Crystal	Space group	System	Theory	Remark	Result
4H-SiC	P6₃mc, no. 186	V_C–V_C center, on the quasi-cubic site of C and the quasi-cubic site of C, net spin 1 μB at charge -1 and 0 μB at charge -2	DD-r2SCAN	-	transition level above valence band (-1/-2) 3.01 eV; transition level below conduction band (-1/-2) 0.49 eV
wurtzite GaN	P6₃mc, no. 186	B_Ga–B_Ga center, in its lowest form at each charge	r2SCAN meta-GGA	the pair may not be bound; its two charges lie on unlike sites or axes; not checked against measurements	transition level above valence band (+1/0) 0.43 eV; pressure coefficient of the transition level's height above the valence band (+1/0) -44 meV/GPa; pressure coefficient of the transition level's depth below the conduction band (+1/0) 79 meV/GPa